Computed values

Crystal	System	Theory	Remark	Result
bare Ru(0001) surface	reaction RuO4 → RuO3* + O* at a full inhibitor layer of butyltrihydroxysilane (bound by Si(nBu)(OH)3 → SiC4H11O3* + ½ H2; 5.1 per nm²), 1.57 nm² surface unit cell, gas-phase pressure of 10 Pa	transition-state theory on optB88-vdW//r2SCAN+rVV10	not checked against measurements; from a constrained structure, not a true saddle; with estimated vibrations	log10 γ (γ = reaction probability per collision) at 250 °C 0.0
bare W-terminated WC(0001)	reaction MoO2Cl2 → MoO2Cl* + Cl*, 0.88 nm² surface unit cell, gas-phase pressure of 10 Pa	transition-state theory on r2SCAN+rVV10	this method missed its lab check on sticking probabilities; a lower, reacted state exists; an upper limit; no saddle was found	log10 γ (γ = reaction probability per collision) at 250 °C 0.0
amorphous SiO2 with 4.1 OH/nm²	reaction O-H* + Cu(dmap)2 → O-Cu(dmap)* + Hdmap (Cu(dmap)2 = bis(1-dimethylamino-2-propoxo)copper), 1.45 nm² surface unit cell, gas-phase pressure of 10 Pa	transition-state theory on HSE06-D3(BJ)//r2SCAN+rVV10	r2SCAN+rVV10 missed its lab check on sticking probabilities; no saddle was found; one patch of a glass that a learned potential made; the slab has a lower form	log10 γ (γ = reaction probability per collision) at 250 °C 0.0
TiN(111) surface with a full O monolayer at bulk-continuation N sites, one in three O present as O-H	reaction Ru(PhEt)(Et-chd) → Ru(PhEt)* + Et-chd (with further changes of bonds; Ru(PhEt)(Et-chd) = (1-ethyl-1,4-cyclohexadiene)(ethylbenzene)ruthenium), 0.93 nm² surface unit cell, gas-phase pressure of 10 Pa	transition-state theory on r2SCAN+rVV10	this method missed its lab check on sticking probabilities; from a constrained structure, not a true saddle; with estimated vibrations	log10 γ (γ = reaction probability per collision) at 250 °C -8.6
bare Mo(110) surface	reaction [C8H17O3P]H* + MoCl5 → [C8H17O3P]MoCl4* + HCl at a full inhibitor layer of octylphosphonic acid (bound by OctPO3H2 → PC8H18O3* + ½ H2; 5.9 per nm²), 1.54 nm² surface unit cell, gas-phase pressure of 10 Pa	transition-state theory on rev-vdW-DF2//r2SCAN+rVV10	not checked against measurements; from a constrained structure, not a true saddle; with estimated vibrations	log10 γ (γ = reaction probability per collision) at 400 °C -58.8
bare W2N(001) (tetragonal, β-Mo2N-type)	reaction Ru(tmm)(CO)3 → C7H5O3Ru* + H* (by C-H scission, on the surface's metal atoms; Ru(tmm)(CO)3 = tricarbonyl(trimethylenemethane)ruthenium), 1.46 nm² surface unit cell, gas-phase pressure of 10 Pa	transition-state theory on r2SCAN+rVV10	this method missed its lab check on sticking probabilities; the slab has a lower form	log10 γ (γ = reaction probability per collision) at 250 °C 0.0
amorphous Al2O3 with 7.2 OH/nm²	reaction [C2H3O2]* + Mo(PhEt)2 → [C2H3O2]Mo(PhEt)* + PhEt (Mo(PhEt)2 = bis(ethylbenzene)molybdenum) at a full inhibitor layer of acetic acid (bound by AcOH + OH* → C2H3O2* + H2O; 5.4 per nm²), 1.11 nm² surface unit cell, gas-phase pressure of 10 Pa	transition-state theory on optB88-vdW//r2SCAN+rVV10	not checked against measurements; an unconfirmed saddle; one patch of a glass that a learned potential made; the reference layer relaxed to a lower form; the slab has a lower form; with estimated vibrations	log10 γ (γ = reaction probability per collision) at 250 °C -9.9
bare NiAl(110) slab	reaction [C4H9S]* + MoO2Cl2 → Cl* + [C4H9S]MoO2Cl at a full inhibitor layer of butanethiol (bound by BuSH → C4H9S* + ½ H2; 6.5 per nm²), less one molecule per cell,, 0.92 nm² surface unit cell, gas-phase pressure of 10 Pa	transition-state theory on optB88-vdW//r2SCAN+rVV10	not checked against measurements; from a constrained structure, not a true saddle; the products lie above the transition state; the reference layer relaxed to a lower form; the top may be a constrained point on the way into the layer; with estimated vibrations	log10 γ (γ = reaction probability per collision) at 400 °C -0.1
a-Si3N4 surface at coverages of 4.3 nm⁻² for F and 4.3 nm⁻² for NH	reaction Mo(PhEt)2 → Mo(PhEt)* + PhEt (Mo(PhEt)2 = bis(ethylbenzene)molybdenum), 1.16 nm² surface unit cell, gas-phase pressure of 10 Pa	transition-state theory on HSE06-D3(BJ)//r2SCAN+rVV10	r2SCAN+rVV10 missed its lab check on sticking probabilities; a lower path may exist; a structure isn't fully relaxed; an upper limit; from a constrained structure, not a true saddle; its edge-sharing tetrahedra may be unusually reactive; one patch of a glass that a learned potential made; the slab has a lower form; with estimated vibrations	log10 γ (γ = reaction probability per collision) at 250 °C -17.3
bare W(110) surface	reaction [C8H17S]* + MoCl5 → Cl* + [C8H17S]MoCl4 at a full inhibitor layer of 1-octanethiol (bound by OctSH → C8H17S* + ½ H2; 6.1 per nm²), 1.48 nm² surface unit cell, gas-phase pressure of 10 Pa	transition-state theory on r2SCAN+rVV10	not checked against measurements; a higher saddle may lie on the way; from a constrained structure, not a true saddle; the top may be a constrained point on the way into the layer; with estimated vibrations	log10 γ (γ = reaction probability per collision) at 400 °C -17.5
Si(100)(2×1) saturated with one NH2/H pair per dimer (all NH2 on one side of the row)	reaction N-H* + MoCl5 → N-MoCl4* + HCl, 1.18 nm² surface unit cell, gas-phase pressure of 10 Pa	transition-state theory on optB88-vdW//r2SCAN+rVV10	r2SCAN+rVV10 missed its lab check on sticking probabilities; a higher saddle may lie on the way; the saddle covers only part of the step; the saddle may be that of another motion	log10 γ (γ = reaction probability per collision) at 250 °C 0.0
amorphous HfO2 with 6.7 OH/nm²	reaction Ru(tmm)(CO)3 → Ru(tmm)(CO)2* + CO (Ru(tmm)(CO)3 = tricarbonyl(trimethylenemethane)ruthenium) at a full inhibitor layer of (dimethylamino)trimethylsilane (bound by SiMe3(NMe2) + H* → SiC3H9* + C2H7N; 2.5 per nm²), less one molecule per cell,, 1.19 nm² surface unit cell, gas-phase pressure of 10 Pa	transition-state theory on ωB97M-V//r2SCAN+rVV10	not checked against measurements; an unconfirmed saddle; one patch of a glass that a learned potential made; the top may be a constrained point on the way into the layer; with estimated vibrations	log10 γ (γ = reaction probability per collision) at 250 °C -13.9
amorphous InGaZnO4 with 6.9 OH/nm²	reaction O-H* + Hf(OtBu)4 → O-Hf(OtBu)3* + tBuOH (Hf(OtBu)4 = tetrakis(tert-butoxo)hafnium), 2.33 nm² surface unit cell, gas-phase pressure of 10 Pa	transition-state theory on rev-vdW-DF2//r2SCAN+rVV10	this method missed its lab check on sticking probabilities; one patch of a glass that a learned potential made; the slab has a lower form	log10 γ (γ = reaction probability per collision) at 250 °C 0.0
amorphous MoO3 with 4.1 OH per nm² (a model of molybdenum's native oxide), carrying the product of Ru(dmbd)(CO)3 → Ru(dmbd)(CO)2* + CO	reaction Ru(dmbd)(CO)2* + H2 → Ru(dmbd)(CO)2(H2) (which leaves the surface), 1.46 nm² surface unit cell, gas-phase pressure of 10 Pa	transition-state theory on HSE06-D3(BJ)//r2SCAN+rVV10	not checked against measurements; a lower path may exist; a spin crossing wasn't calculated; no saddle was found; one patch of a glass that a learned potential made; the precursor's own reaction is doubtful	log10 γ (γ = reaction probability per collision) at 250 °C -8.2
bare Co(0001) surface	reaction Mo(PhEt)2 → Mo(PhEt)* + PhEt* (Mo(PhEt)2 = bis(ethylbenzene)molybdenum), 1.47 nm² surface unit cell, gas-phase pressure of 10 Pa	transition-state theory on optB88-vdW//r2SCAN+rVV10	r2SCAN+rVV10 missed its lab check on sticking probabilities; a structure isn't fully relaxed; from a constrained structure, not a true saddle; with estimated vibrations	log10 γ (γ = reaction probability per collision) at 250 °C 0.0
Si0.5Ge0.5(100) with OH on the Si end and H on the Ge end of each dimer, placed on alternate sides of the row	reaction O-H* + MoF6 → O-MoF5* + HF, 1.22 nm² surface unit cell, gas-phase pressure of 10 Pa	transition-state theory on HSE06-D3(BJ)//r2SCAN+rVV10	r2SCAN+rVV10 missed its lab check on sticking probabilities; one random arrangement of the alloy	log10 γ (γ = reaction probability per collision) at 250 °C -0.9
bare NiSi(010), in the setting Pnma, whose b is the shortest axis	reaction Hf(NMe2)4 → C8H23HfN4* + H* (by C-H scission; Hf(NMe2)4 = tetrakis(dimethylamido)hafnium) at a full inhibitor layer of butanethiol (bound by BuSH → C4H9S* + H*; 4.4 per nm²), 1.13 nm² cell, gas at 10 Pa	transition-state theory on r2SCAN+rVV10	not checked against measurements; the slab has a lower form; with estimated vibrations	log10 γ (γ = reaction probability per collision) at 250 °C -30.6